First-principles data

Formula; Space group; Theory; Result
Co3Pt2Ni3; Pmmm, #47; EAM (force field); "Voigt–Reuss–Hill shear modulus 60.69 GPa; Hill Young's modulus E_H 165.4 GPa; polycrystalline Poisson's ratio ν (Hill average) 0.362"
NaLi2Rh3O6; C2/m, #12; PBE; "Voigt–Reuss–Hill shear modulus 54.08 GPa; Hill Young's modulus E_H 140.9 GPa; Γ-point frequency of the computational cell's topmost phonon branch 544.2 cm^-1; formation energy referenced to the R-3m phases of NaRhO2 and LiRhO2 15.87 meV/atom; polycrystalline Poisson's ratio ν (Hill average) 0.302; aggregate compressional wave velocity V_P 5.656 km/s"
Ca2AgZn; Amm2, #38; PET-MAD-S 1.6 (machine-learned potential); "Voigt–Reuss–Hill shear modulus 15.77 GPa; Hill Young's modulus E_H 41.22 GPa; polycrystalline Poisson's ratio ν (Hill average) 0.307; aggregate compressional wave velocity V_P 3.782 km/s; polycrystalline transverse sound velocity 1.996 km/s; Debye characteristic temperature from elastic data 222.6 K"
Bi3SbSn4O14; R-3m; SevenNet-0 (machine-learned potential); "Voigt–Reuss–Hill shear modulus 65.70 GPa; Hill Young's modulus E_H 172.6 GPa; Γ-point frequency of the computational cell's topmost phonon branch 653.1 cm^-1; polycrystalline Poisson's ratio ν (Hill average) 0.313; aggregate compressional wave velocity V_P 5.551 km/s; polycrystalline transverse sound velocity 2.895 km/s"